Computed values

crystal & space group & functional & result & observed \\
\hline
TiNb$_{4}$MoSn$_{2}$ & P$\bar{4}$m2 & DFT-r2SCAN & density ρ 8.64 g/cm³; energy relative to competing phases 36 meV per atom; cohesive energy 5.54 eV/atom; total density of states (TDOS) at E$_{F}$ 1.29 per eV per atom & - \\
Cs$_{2}$NiTe$_{2}$ & C2 & r²SCAN+rVV10 & density ρ 4.83 g/cm³; energy relative to competing phases 72 meV per atom; cohesive energy 3.10 eV/atom & - \\
GaAl$_{3}$Se$_{6}$ & P6 & DFT-r2SCAN & density ρ 2.04 g/cm³; energy relative to competing phases 45 meV per atom; cohesive energy 3.76 eV/atom & - \\
Y$_{2}$N & R$\bar{3}$m & optB86b-vdW & density ρ 5.16 g/cm³; energy relative to competing phases 63 meV per atom; total density of states (TDOS) at E$_{F}$ 0.70 per eV per atom & - \\
KSr$_{2}$BiTi$_{4}$O$_{12}$ & Pmm2 & DFT-r2SCAN & density ρ 5.44 g/cm³; energy relative to competing phases 14 meV per atom; cohesive energy 6.03 eV/atom & - \\
Sc$_{3}$SiB$_{5}$ & P$\bar{6}$2m & r²SCAN+rVV10 & density ρ 3.64 g/cm³; cohesive energy 6.27 eV/atom; total density of states (TDOS) at E$_{F}$ 0.264 per eV per atom & - \\
Ir$_{3}$OsP$_{3}$Te$_{3}$Se$_{2}$ & R3 & r²SCAN+rVV10 & density ρ 10.58 g/cm³; energy relative to competing phases 133 meV per atom; cohesive energy 5.02 eV/atom & - \\
SrPbSe$_{2}$ & R$\bar{3}$m & r²SCAN+rVV10 & density ρ 6.30 g/cm³; energy relative to competing phases 25 meV per atom; cohesive energy 4.12 eV/atom & - \\
InBi & F$\bar{4}$3m & r²SCAN+rVV10 & density ρ 7.10 g/cm³; cohesive energy 2.64 eV/atom; total density of states (TDOS) at E$_{F}$ 0.022 per eV per atom & - \\
CuPdTe & Pnma & DFT-r2SCAN & density ρ 8.96 g/cm³; energy relative to competing phases 98 meV per atom; cohesive energy 3.57 eV/atom; total density of states (TDOS) at E$_{F}$ 0.52 per eV per atom & - \\
Zn5Ga6O14 & P-1 & DFT-r2SCAN & density ρ 6.30 g/cm³; energy relative to competing phases 69 meV per atom; cohesive energy 4.45 eV/atom & - \\
wurtzite InN & P63mc & DFT-r2SCAN & density ρ 6.86 g/cm³; cohesive energy 3.69 eV/atom & density 6.81 g/cm³ (298 K), cohesive energy 3.86 eV per atom (heats of formation) \\
BaPbSe$_{2}$ & I4$_{1}$/amd & r²SCAN+rVV10 & density ρ 6.40 g/cm³; energy relative to competing phases 22 meV per atom; cohesive energy 4.19 eV/atom & - \\
V$_{2}$CoNi & P4/mmm & DFT-PBEsol & density ρ 8.05 g/cm³; total density of states (TDOS) at E$_{F}$ 1.01 per eV per atom & - \\
Ir2B & Pnnm & DFT-r2SCAN & density ρ 17.91 g/cm³; cohesive energy 6.85 eV/atom; total density of states (TDOS) at E$_{F}$ 0.606 per eV per atom & - \\
HgHfV$_{2}$O$_{8}$ & I$\bar{4}$ & r²SCAN+U & density ρ 7.49 g/cm³; energy relative to competing phases 43 meV per atom & - \\
AlSi2ON3 & P21/m & DFT-PBEsol & density ρ 3.08 g/cm³; energy relative to competing phases 75 meV per atom & AlSi2ON3 (β, P63/m): density 3.112 g/cm³ (calculated from lattice parameters) \\
Sr$_{2}$MgH$_{4}$F$_{2}$ & I4/mmm & DFT-r2SCAN & density ρ 3.16 g/cm³; energy relative to competing phases 143 meV per atom; cohesive energy 3.42 eV/atom & - \\
YAP (YAlO$_{3}$) & - & DFT-r2SCAN & density ρ 5.35 g/cm³; energy relative to competing phases -2 meV per atom; cohesive energy 6.88 eV/atom & density 5.35 g/cm³ (orthorhombic, single crystal, undoped) \\
TcRu & Pmma & DFT-r2SCAN & density ρ 11.96 g/cm³; energy relative to competing phases -15 meV per atom; cohesive energy 6.36 eV/atom; total density of states (TDOS) at E$_{F}$ 0.85 per eV per atom & - \\
CdZnNi$_{2}$Pt$_{2}$O$_{8}$ & C222$_{1}$ & r²SCAN+U & density ρ 8.35 g/cm³; energy relative to competing phases 9 meV per atom & - \\
ScOs2B & Cmcm & DFT-r2SCAN & density ρ 13.70 g/cm³; energy relative to competing phases 124 meV per atom; cohesive energy 7.02 eV/atom; total density of states (TDOS) at E$_{F}$ 0.32 per eV per atom & - \\
BeGa$_{2}$GeN$_{4}$ & P$\bar{4}$2m & DFT-r2SCAN & density ρ 5.59 g/cm³; energy relative to competing phases 33 meV per atom; cohesive energy 4.74 eV/atom & - \\
Ag$_{3}$Sn$_{5}$P$_{6}$ & I$\bar{4}$3m & r²SCAN+rVV10 & density ρ 5.72 g/cm³; energy relative to competing phases 12 meV per atom; cohesive energy 3.48 eV/atom & - \\